DFT results

[r2SCAN+rVV10] C10H9ClCuN2O5 (No. 12): electrons per atom (filled shells, C 2p) = 2.6, band centre from the valence band top (filled shells, C 2p) = -5.55 eV, electrons per atom (filled shells, O 2p) = 4.8, band centre from the valence band top (filled shells, O 2p) = -4.16 eV, electrons per atom (filled shells, Cl 3p) = 1.4, band centre from the valence band top (filled shells, Cl 3p) = -8.84 eV
[r2SCAN] WMoNi14 (P4/mmm): magnetisation = 0.21 T, spin polarisation at Fermi level = -69 %
[r2SCAN] Y2Co3ZnGe4 (No. 115): electrons per atom (filled shells, Ge 4s) = 1.4, band centre from the Fermi level (filled shells, Ge 4s) = -9.18 eV, electrons per atom (filled shells, Ge 4p) = 3.1, band centre from the Fermi level (filled shells, Ge 4p) = -3.46 eV
[r2SCAN] K3NdV2O8 (No. 11): electron mass (along b) = 7.1 m_e, electron mass (along c) = 20 m_e